Computed values

harmonic transition-state theory on optB88-vdW//rev-vdW-DF2 run on SiHCl3* → SiHCl2* + Cl* on Ru/Si-terminated CsCl-type RuSi(110) with 14.4 Si/nm² preadsorbed, cell cross-section 0.97 nm^2 (remark: the same calculation in rev-vdW-DF2 missed its lab check on clean surfaces' barriers; the surface itself rearranges) finished: log10 k_fwd (s⁻¹) at 200 °C = 4.7, log10 k_fwd (s⁻¹) at 300 °C = 6.0, log10 k_fwd (s⁻¹) at 400 °C = 7.0, base-10 logarithm of the per-site reverse rate constant in s⁻¹ at 300 °C and unit coverages = 0.2, reactive sticking coefficient at 300 °C (log10) = -5.7
harmonic transition-state theory on RPBE//rev-vdW-DF2 run on reaction Ru(C6H6)(tmm)* → Ru(CH2C(CH)CH2)(C6H6)* + H* on Ru(0001) precovered with 10.1 O per nm², 1.59 nm² cell, tmm: trimethylenemethane (remark: may be too fast, as any rise to the separated fragments isn't counted; the reactant is unbound in this method, so this means little) finished: log10 k_fwd (s⁻¹) at 200 °C = 1.1, log10 k_fwd (s⁻¹) at 300 °C = 3.2, log10 k_fwd (s⁻¹) at 400 °C = 4.8
harmonic transition-state theory on rev-vdW-DF2 run on the reaction TiCp2* → Ti(Cp)* + (Cp)* on N/Ti-terminated TiN(100) (remark: this method missed its lab check on barriers; the saddle has no imaginary mode on a rigid slab; DFT didn't follow the whole path) finished: log10 k_fwd (s⁻¹) at 200 °C = 8.1, log10 k_fwd (s⁻¹) at 300 °C = 9.1, log10 k_fwd (s⁻¹) at 400 °C = 9.8, base-10 logarithm of the per-site reverse rate constant in s⁻¹ at 300 °C and unit coverages = 10.4
harmonic transition-state theory on RPBE//rev-vdW-DF2 run on surface reaction SiHCl3* → SiCl3* + H* over CoSi(100) (Co/Si termination) at an acac coverage of 2.6 per nm², 1.56 nm² cell, acac: acetylacetonate (remark: a lower path may have been missed; DFT didn't follow the whole path; may be too fast, as any rise to the separated fragments isn't counted; the reactant is unbound in this method, so this means little) finished: log10 k_fwd (s⁻¹) at 200 °C = -2.9, log10 k_fwd (s⁻¹) at 300 °C = -0.4, log10 k_fwd (s⁻¹) at 400 °C = 1.3
harmonic transition-state theory on optB88-vdW//rev-vdW-DF2 run on H abstraction from adsorbed BH2OC(CF3)(CHC(CF3)(O)), giving BHOC(CF3)(CHC(CF3)(O))* + H*, on Ir(111) (remark: the same calculation in rev-vdW-DF2 missed its lab check on barriers; a bond is so stretched that an adsorbate may be little more than its pieces; a lower, chelated state may have been missed; the path may not begin at the reactant's pose; no saddle was found on the path) finished: log10 k_fwd (s⁻¹) at 200 °C = 12.9, log10 k_fwd (s⁻¹) at 300 °C = 13.0, log10 k_fwd (s⁻¹) at 400 °C = 13.1
harmonic transition-state theory on rev-vdW-DF2 run on elementary step SiCl4* → SiCl3* + Cl* on CoSi2(111) (Si termination) with PF3 pre-adsorbed at 1.8 per nm², cell cross-section 1.12 nm^2 (remark: this method missed its lab check on clean surfaces' barriers; may be too fast, as any rise to the separated fragments isn't counted) finished: log10 k_fwd (s⁻¹) at 200 °C = -0.9, log10 k_fwd (s⁻¹) at 300 °C = 1.5, log10 k_fwd (s⁻¹) at 400 °C = 3.1, log10 of the reactive sticking coefficient at 300 °C, neglecting site blocking by the layer = -10.3
harmonic transition-state theory on r2SCAN+rVV10//rev-vdW-DF2 run on reaction NiCp2* → Ni(cyclo[CCHCHCHCH])(Cp)* + H* on Ni/Si-terminated NiSi(111) precovered with 5.2 CH3 per nm², cell cross-section 1.54 nm^2 (remark: the same calculation in rev-vdW-DF2 missed its lab check on clean surfaces' barriers; the barrier may be too high, as the path starts above the reactants' lowest state; the layer rearranges into a higher form than its reference, and a lower one may exist; may be too fast, as any rise to the separated fragments isn't counted) finished: log10 k_fwd (s⁻¹) at 200 °C = -0.4, log10 k_fwd (s⁻¹) at 300 °C = 2.0, log10 k_fwd (s⁻¹) at 400 °C = 3.7, log10 of the reactive sticking coefficient at 300 °C, neglecting site blocking by the layer = -14.5
harmonic transition-state theory on RPBE//rev-vdW-DF2 run on reaction Sc(Me-amd)Cp2* + H* → Sc(Me-amd)(Cp)* + CpH* on Sc/Si-terminated ScSi(010) (axes c < a < b), Me-amd: N,N'-dimethylacetamidinate (remark: an adsorbate's ring lies on the surface, and has nearly left its metal; the path may rise further; only an estimate, as no saddle converged) finished: log₁₀(k_1/s⁻¹), forward step, per site with θ = 1 for each adsorbed reactant, T = 200 °C = -10.6, log₁₀(k_1/s⁻¹), forward step, per site with θ = 1 for each adsorbed reactant, T = 300 °C = -6.4, log₁₀(k_1/s⁻¹), forward step, per site with θ = 1 for each adsorbed reactant, T = 400 °C = -3.5
harmonic transition-state theory on r2SCAN+rVV10//rev-vdW-DF2 run on reaction AlH(CH3)2* → AlH(CH3)* + CH3* on Al-terminated RuAl(100) precovered with 1.9 tmm per nm², 1.07 nm² cell, tmm: trimethylenemethane (remark: the same calculation in rev-vdW-DF2 missed its lab check on clean surfaces' barriers) finished: log10 k_fwd (s⁻¹) at 200 °C = 0.0, log10 k_fwd (s⁻¹) at 300 °C = 2.2, log10 k_fwd (s⁻¹) at 400 °C = 3.8, base-10 logarithm of the per-site reverse rate constant in s⁻¹ at 300 °C and unit coverages = 5.9, log10 of the reactive sticking coefficient at 300 °C, neglecting site blocking by the layer = 0.0
harmonic transition-state theory on r2SCAN+rVV10//rev-vdW-DF2 run on reaction Al(CH3)3* → Al(CH3)2* + CH3* on Al-terminated γ-TiAl(110) precovered with 6.6 I per nm², cell cross-section 1.37 nm^2 (remark: the same calculation in rev-vdW-DF2 missed its lab check on clean surfaces' barriers; the surface itself rearranges; the saddle has no imaginary mode on a rigid slab; the layer rearranges into a higher form than its reference, and a lower one may exist; may include a further rebuilding of the surface; getting through the layer probably has a higher barrier; the slab's lower magnetic state isn't used; may be too fast, as any rise to the separated fragments isn't counted) finished: log10 k_fwd (s⁻¹) at 200 °C = -6.7, log10 k_fwd (s⁻¹) at 300 °C = -3.9, log10 k_fwd (s⁻¹) at 400 °C = -2.0
harmonic transition-state theory on RPBE//rev-vdW-DF2 run on reaction AlH3(N(CH3)3)* → AlH2(N(CH3)3)* + H* on Al/Sc-terminated Al3Sc(111) precovered with 2.5 (MeCp) per nm², cell cross-section 2.03 nm^2 (remark: the surface itself rearranges; the layer rearranges into a higher form than its reference, and a lower one may exist; it may split as it lands; may include a further rebuilding of the surface; may be too fast, as any rise to the separated fragments isn't counted; the reactant is unbound in this method, so this means little) finished: log10 k_fwd (s⁻¹) at 200 °C = 7.5, log10 k_fwd (s⁻¹) at 300 °C = 8.3, log10 k_fwd (s⁻¹) at 400 °C = 8.9
harmonic transition-state theory on r2SCAN+rVV10//rev-vdW-DF2 run on surface step Al(CH3)2Cl(ads) → Al(CH3)Cl(ads) + CH3(ads) on Al/Ir-terminated IrAl(110) with a preadsorbed CH3 coverage of 7.8 nm⁻², cell cross-section 1.02 nm^2 (remark: the same calculation in rev-vdW-DF2 missed its lab check on clean surfaces' barriers; the barrier may be too high, as the path starts above the reactants' lowest state; a structure isn't fully relaxed; may be too fast, as any rise to the separated fragments isn't counted) finished: log10 k_fwd (s⁻¹) at 200 °C = -11.4, log10 k_fwd (s⁻¹) at 300 °C = -7.4, log10 k_fwd (s⁻¹) at 400 °C = -4.6, log10 of the reactive sticking coefficient at 300 °C, neglecting site blocking by the layer = -18.5
harmonic transition-state theory on rev-vdW-DF2 run on surface reaction Rh(CH2CHCH2)(CO)2* → Rh(CO)2* + CH2CHCH2* on the (011) face of MnP-type RhSi (lattice axes ordered b < a < c) with Si termination and 12.6 preadsorbed Si per nm², cell cross-section 1.58 nm^2 (remark: this method missed its lab check on clean surfaces' barriers; an adsorbed state may be short-lived; the search may have missed a lower arrangement of the layer; may be too fast, as any rise to the separated fragments isn't counted) finished: log10 k_fwd (s⁻¹) at 200 °C = 11.0, log10 k_fwd (s⁻¹) at 300 °C = 11.6, log10 k_fwd (s⁻¹) at 400 °C = 12.0
harmonic transition-state theory on RPBE//rev-vdW-DF2 run on splitting of surface-bound SiH3Br into surface-bound SiH2Br and one hydrogen adatom on the silicon/titanium-terminated (131) face of C54 TiSi2 (a-axis shortest, c-axis longest) (remark: it probably has a faster way to split) finished: log10 k_fwd (s⁻¹) at 200 °C = 13.0, log10 k_fwd (s⁻¹) at 300 °C = 13.1, log10 k_fwd (s⁻¹) at 400 °C = 13.1, base-10 logarithm of the per-site reverse rate constant in s⁻¹ at 300 °C and unit coverages = 10.6, reactive sticking coefficient at 300 °C (log10) = 0.0
harmonic transition-state theory on r2SCAN+rVV10//rev-vdW-DF2 run on dmap dissociation from adsorbed Al(C2H5)(dmap) on Al-terminated NiAl(100), dmap: 1-dimethylamino-2-propoxide (remark: the same calculation in rev-vdW-DF2 missed its lab check on barriers) finished: log10 k_fwd (s⁻¹) at 200 °C = 7.3, log10 k_fwd (s⁻¹) at 300 °C = 8.3, log10 k_fwd (s⁻¹) at 400 °C = 9.0, base-10 logarithm of the per-site reverse rate constant in s⁻¹ at 300 °C and unit coverages = 5.1
harmonic transition-state theory on RPBE//rev-vdW-DF2 run on reaction Rh(MeCp)(chd)* → Rh(chd)* + (MeCp)* on Rh(211) precovered with 7.9 O per nm², 1.78 nm² cell, chd: 1,3-cyclohexadiene (remark: the layer rearranges into a higher form than its reference, and a lower one may exist; an adsorbate's ring lies on the surface, and has nearly left its metal; may be too fast, as any rise to the separated fragments isn't counted; the reactant is unbound in this method, so this means little) finished: log10 k_fwd (s⁻¹) at 200 °C = 12.8, log10 k_fwd (s⁻¹) at 300 °C = 12.9, log10 k_fwd (s⁻¹) at 400 °C = 13.0
harmonic transition-state theory on rev-vdW-DF2 run on the reaction Ni(CH2CHCH2)(Cp)* → Ni(CH2CHCH2)* + (Cp)* on Si-terminated NiSi2(111) precovered with 7.8 Cl per nm², 1.15 nm² cell (remark: this method missed its lab check on clean surfaces' barriers; the surface itself rearranges; the layer rearranges into a higher form than its reference, and a lower one may exist; DFT didn't follow the whole path; may be too fast, as any rise to the separated fragments isn't counted) finished: log10 k_fwd (s⁻¹) at 200 °C = -15.4, log10 k_fwd (s⁻¹) at 300 °C = -10.7, log10 k_fwd (s⁻¹) at 400 °C = -7.3, log10 of the reactive sticking coefficient at 300 °C, neglecting site blocking by the layer = -22.3
harmonic transition-state theory on RPBE//rev-vdW-DF2 run on reaction HfCp2Cl2* → HfCpCl2* + (Cp)* on Si-terminated HfSi(210) (axes b < c < a) (remark: DFT didn't follow the whole path) finished: log10 k_fwd (s⁻¹) at 200 °C = 2.9, log10 k_fwd (s⁻¹) at 300 °C = 4.7, log10 k_fwd (s⁻¹) at 400 °C = 5.9, base-10 logarithm of the per-site reverse rate constant in s⁻¹ at 300 °C and unit coverages = -2.2, reactive sticking coefficient at 300 °C (log10) = -12.2
harmonic transition-state theory on rev-vdW-DF2 run on bond-breaking step (CH3)3CNH2* → (CH3)3CNH* + hydrogen adatom on molybdenum (110) with a preadsorbed (CH3)3CN density of 2.9 nm⁻², cell cross-section 1.75 nm^2 (remark: this method missed its lab check on clean surfaces' barriers; may be too fast, as any rise to the separated fragments isn't counted) finished: log10 k_fwd (s⁻¹) at 200 °C = 5.9, log10 k_fwd (s⁻¹) at 300 °C = 7.1, log10 k_fwd (s⁻¹) at 400 °C = 8.0, log10 of the reactive sticking coefficient at 300 °C, neglecting site blocking by the layer = -7.8
harmonic transition-state theory on rev-vdW-DF2 run on H2O* + F* -> HF* + OH* on Al/Cu-terminated η2 CuAl (001) (lattice parameters b < c < a) (remark: this method missed its lab check on barriers; a lower minimum lies just before the saddle) finished: log₁₀(k_1/s⁻¹), forward step, per site with θ = 1 for each adsorbed reactant, T = 200 °C = 2.7, log₁₀(k_1/s⁻¹), forward step, per site with θ = 1 for each adsorbed reactant, T = 300 °C = 4.7, log₁₀(k_1/s⁻¹), forward step, per site with θ = 1 for each adsorbed reactant, T = 400 °C = 6.1
harmonic transition-state theory on RPBE//rev-vdW-DF2 run on conversion of Ni(CH3CH(CH3)NCHCHNC(CH3)CH3) to Ni plus CH3CH(CH3)NCHCHNC(CH3)CH3 (all adsorbed) on a Ni2Al3(10-11) slab terminated by Al atoms finished: log10 k_fwd (s⁻¹) at 200 °C = 6.5, log10 k_fwd (s⁻¹) at 300 °C = 7.6, log10 k_fwd (s⁻¹) at 400 °C = 8.3, base-10 logarithm of the per-site reverse rate constant in s⁻¹ at 300 °C and unit coverages = 3.0
harmonic transition-state theory on RPBE//rev-vdW-DF2 run on Hf(N(CH3)2)3* → Hf(N(CH3)2)2* + N(CH3)2* on the Hf/N-terminated HfN(100) surface finished: log10 k_fwd (s⁻¹) at 200 °C = 3.7, log10 k_fwd (s⁻¹) at 300 °C = 5.4, log10 k_fwd (s⁻¹) at 400 °C = 6.6, base-10 logarithm of the per-site reverse rate constant in s⁻¹ at 300 °C and unit coverages = 5.4
harmonic transition-state theory on RPBE//rev-vdW-DF2 run on *CHNH2 → *CNH2 + *H on Mo5Si3(110) (Si-terminated) finished: log10 k_fwd (s⁻¹) at 200 °C = 9.7, log10 k_fwd (s⁻¹) at 300 °C = 10.5, log10 k_fwd (s⁻¹) at 400 °C = 11.1, base-10 logarithm of the per-site reverse rate constant in s⁻¹ at 300 °C and unit coverages = 4.0
harmonic transition-state theory on r2SCAN+rVV10//rev-vdW-DF2 run on reaction WOF4* → WOF3* + F* on Si-terminated tetragonal WSi2(112) precovered with 3.2 N(CH3)2 per nm², cell cross-section 1.24 nm^2 (remark: the same calculation in rev-vdW-DF2 missed its lab check on clean surfaces' barriers; DFT didn't follow the whole path; may be too fast, as any rise to the separated fragments isn't counted) finished: log10 k_fwd (s⁻¹) at 200 °C = 5.0, log10 k_fwd (s⁻¹) at 300 °C = 6.2, log10 k_fwd (s⁻¹) at 400 °C = 7.0